The sulfur–tellurium complex (S_Si–Te_Si) in Si (charge +1, spin 1/2, about Cs symmetry, nucleus: Si with 4 Si at 2.35 to 2.36 Å, 3.85 Å from the atom with the most spin, mean of 2 alike) was studied in HSE06 (remark: probably depends on the cell's size; sensitive to the k-mesh; the isotropic part lacks core polarization), where its smallest-magnitude principal value of the ²⁹Si hyperfine tensor equals -18.6 MHz, its ²⁹Si principal hyperfine coupling constant (intermediate in magnitude) equals -18.8 MHz and its largest-magnitude principal value of the ²⁹Si hyperfine tensor equals -20.6 MHz.
Beryllium on the carbon site in 4H-SiC (4H polytype, charge +3, spin 1/2, on the quasi-cubic site of C, about C1 symmetry, nucleus: Si with 3 C at 1.84 to 1.93 Å and 1 Be at 2.37 Å, 3.15 Å from the atom with the most spin) was studied in HSE06 (remark: the isotropic part lacks core polarization), where its smallest-magnitude principal value of the ²⁹Si hyperfine tensor equals -39.8 MHz, its ²⁹Si principal hyperfine coupling constant (intermediate in magnitude) equals -41.6 MHz and its largest-magnitude principal value of the ²⁹Si hyperfine tensor equals -61.8 MHz.
The phosphorus–titanium complex (P_Si–Ti_Si) in β-Si3N4 (charge -2, spin 1/2, about C1 symmetry, nucleus: Si with 4 N at 1.68 to 1.75 Å, 3.1 Å from the atom with the most spin, the lower in isotropic coupling's size of 2 such) was studied in HSE06 (remark: the isotropic part lacks core polarization), where its smallest-magnitude principal value of the ²⁹Si hyperfine tensor equals -18.3 MHz, its ²⁹Si principal hyperfine coupling constant (intermediate in magnitude) equals -19.2 MHz and its largest-magnitude principal value of the ²⁹Si hyperfine tensor equals -20.2 MHz.